First-principles data

Formula; Symmetry; System; Theory; Remark; Result
electron-attachment-induced fragmentation of vapor-phase AlFBr into AlBr⁻ and neutral F; -; -; PBE0-D3(BJ)//ωB97X-D3(BJ); not checked against measurements; thermochemical reaction threshold ΔE(0 K) 4.22 eV
zincblende InP; -; Bi at the P position, charge state q = 0; r²SCAN; -; direction-independent on-site spring constant k of bismuth 9.8 eV/Å²
gas-phase dissociative electron attachment e⁻ + MoCpF → MoCp⁻ + F; -; -; B2GP-PLYP-D3(BJ)//ωB97X-D3(BJ); not checked against measurements; thermochemical reaction threshold ΔE(0 K) 5.68 eV
CsCl-type AlRu; -; Nb at the Ru position; PBEsol; not checked against measurements; diagonal component of the isotropic elastic dipole tensor, P11 = P22 = P33 (positive for lattice expansion) 9.4 eV
InGaZnO4 glass; -; reaction Zn-O + H2O → Zn-OH + H-O of one molecule with one Zn-O bond, for one 1.97 Å Zn–O bond chosen for a low-energy transition state, attacked Zn bonded to 4 O, leaving O bonded to 2 Zn and 2 In at 84°, 113° and 166° to that bond; r2SCAN on r2SCAN+rVV10 geometries; "the same calculation in r2SCAN+rVV10 missed its lab check on reaction energies; a learned potential made the glass; other bonds change too; the search is unsure in glasses with a metal; the attacked bond doesn't fully break"; product-state energy with the free molecule plus empty glass as the zero of energy (negative = more stable) -0.20 eV
elementary step O2* → 2O* on the Ni(111) surface; -; -; RPBE//rev-vdW-DF2; it probably has a faster way to split; "activation energy from the adsorbed reactant 0.07 eV; ETS relative to the gas-phase reactant -0.84 eV"
NbPd2; Immm, #71; -; r2SCAN + Boltzmann transport; this method missed its lab check; "a-axis phonon-limited resistivity at 673 K 23.4 micro-ohm cm; electron-phonon resistivity at 673 K along [010] 25.1 micro-ohm cm; electron-phonon resistivity at 673 K along [001] 48.9 micro-ohm cm; orientationally averaged phonon-limited resistivity at 673 K 29.1 micro-ohm cm"
the gas-phase dissociation Mn(EtCp) → Mn + EtCp; -; -; B2GP-PLYP-D3(BJ)//ωB97X-D3(BJ); not checked against measurements; bond dissociation energy at 0 K 2.28 eV
surface reaction CH2CHC(C)O(ads) + O(ads) → CHCHC(C)O(ads) + OH(ads) on Ru(10-15); -; -; r2SCAN+rVV10//rev-vdW-DF2; not checked against measurements; reaction energy for separately adsorbed reactants and products 0.44 eV
gaseous CCl2Br; -; name: bromodichloromethyl radical; ωB97M-V//ωB97X-D3(BJ); -; "positive-ion energy change on relaxing from the neutral's geometry -0.46 eV; E(anion, optimized) − E(anion, neutral geometry) -1.15 eV"
the reaction Ni(dmap)* → Ni(CH3N(CH3)CH2C(CH3)O)* + H* on Si-terminated NiSi2(111); -; dmap: 1-dimethylamino-2-propoxide; r2SCAN+rVV10//rev-vdW-DF2; this method puts whole depositions too far uphill; reaction energy for separately adsorbed reactants and products 0.72 eV
4H-SiC; P63mc; interstitial H next to interstitial O, 4H polytype, charge +1, on the C site with 4 Si at 1.88 to 1.90 Å, atom: Si with 1 O at 1.75 Å and 3 C at 1.82 to 1.86 Å, 1.7 Å from the defect; r2SCAN ΔSCF; "such values missed their lab check; the frozen core may make Si's shifts 10 to 20% too large"; "Si 2p XPS chemical shift vs. the equivalent site in the defect-free crystal 1.33 eV; Si 2p core-level binding energy shift relative to the average over Si sites in the perfect crystal 1.35 eV; initial-state contribution to the Si 2p core-level shift relative to the same site in the perfect crystal 1.19 eV; screening contribution to the Si 2p binding-energy shift with respect to the corresponding site in the pristine crystal 0.14 eV"
a-GaZnO (Ga:Zn = 1:5); -; Zn atom (bonded to 4 O at 1.91 to 2.01 Å), defect-free, melt-quenched sample 2; r2SCAN with semicore states; "such values missed their lab check; a learned potential made the glass"; ⁶⁷Zn quadrupole coupling constant (C_Q) 14.2 MHz
gas-phase reaction WO2Cl → WO2 + Cl; -; -; ωB97M-V//PBE0-D3(BJ); spin-contaminated; reaction enthalpy at 298 K 470.2 kJ/mol
antipolar orthorhombic (Pbca) ZrO2 with Si on 6.25% of the cation sites; -; clamped to the polar phase's (001) plane at 0% biaxial strain, in its own lowest orientation, one quasi-random Zr30Si2O64 cell; r2SCAN+rVV10; -; "average volume per cation 33.87 Å³; mean biaxial stress (tension positive) 2.4 GPa"
amorphous Al2O3 film surface with an areal OH density of 7.2/nm²; -; "bis(ethylbenzene)molybdenum adsorbed on a full inhibitor layer of aniline (bound by aniline + OH* → C6H6N* + H2O; 4.5 per nm²), 1.11 nm² surface unit cell, gas-phase pressure of 10 Pa"; transition-state theory on optB88-vdW//r2SCAN+rVV10; "not checked against measurements; crowded by its periodic images; one patch of a glass that a learned potential made; the slab has a lower form; with estimated vibrations"; log10 θeq of the intact molecule at 250 °C, neglecting reactions -5.9
ZrSi2; Cmcm; off-center Cu on Zr's site; PBEsol; not checked against measurements; "formation energy above that of the most favorable Cu site, at the Zr-rich extreme where the formation energy of a native defect falls to zero 4.67 eV; formation energy above that of the most favorable Cu site, at the Si-rich extreme where the formation energy of a native defect falls to zero 0.00 eV; formation energy above that of the most favorable Cu site, for chemical potentials at the middle of their allowed range 1.94 eV"
the reaction AlHCl* → AlH* + Cl* on Al-terminated θ-CuAl2(001); -; -; r2SCAN+rVV10//rev-vdW-DF2; the same calculation in rev-vdW-DF2 missed its lab check; activation energy from the adsorbed reactant 0.53 eV
the gas-phase dissociative electron attachment e⁻ + In(OiPr)2 → In(OiPr) + OiPr⁻; -; -; B2GP-PLYP-D3(BJ)//ωB97X-D3(BJ); not checked against measurements; thermochemical reaction threshold ΔE(0 K) -0.53 eV
a free-standing (101) film of 6 cation layers cut from rutile (P42/mnm) TiO2; -; at -2% biaxial strain, bare; HSE06 on r2SCAN+rVV10 geometries; "not checked against measurements; the k-mesh can miss a band edge"; "ionisation energy (mean of both faces) 7.79 eV; mean electron affinity of the two faces 4.16 eV; calculated band gap (counting any surface states) 3.64 eV"
an adlayer of IrCp on Ir(111); -; 1.61 nm² cell; RPBE//rev-vdW-DF2; "not checked against measurements; at best metastable in rev-vdW-DF2; a forced packing, past saturation; lies above a mixture of thinner and denser layers in rev-vdW-DF2"; average formation energy per adsorbate at a coverage of 5.0 nm⁻², relative to bulk Ir and gas-phase CH4 and H2 7.68 eV
wurtzite GaN; -; Co interstitial, charge +1, spin 1, about C3v symmetry, nucleus: Ga with 4 N at 1.94 to 1.96 Å, 3.81 Å from the atom with the most spin, mean of 3 alike; HSE06; the isotropic part lacks core polarization; "smallest-magnitude principal value of the ⁶⁹Ga hyperfine tensor -0.27 MHz; middle principal value of A(⁶⁹Ga) by magnitude -0.78 MHz; principal value of A(⁶⁹Ga) with the greatest magnitude -1.49 MHz"
SiF3 adsorbed on Ti5Si3(0001) exposing both Si and Ti atoms; -; -; r2SCAN+rVV10//rev-vdW-DF2; "the same calculation in rev-vdW-DF2 missed its lab check; run without spin, with rev-vdW-DF2's change with spin added; the program warned about an electronic state"; reaction energy to form it from the gases HF, SiH4 and H2 -5.85 eV
β-N4Si3; -; nitrogen–silicon divacancy, N site, CN = 3 (Si), d_avg = 1.73 Å, M = 3 μB (q = +2), 2 μB (q = +1); r²SCAN; "the same atoms are lower as another defect; the spin is unsure; one charge would lose its carrier to a band; from an extrapolated curve; such values missed their lab check"; "ΔE_rel at q = +2, initial geometry q = +1 0.53 eV; Huang–Rhys factor S for relaxation in charge state +2 from the geometry of charge state +1 8.2"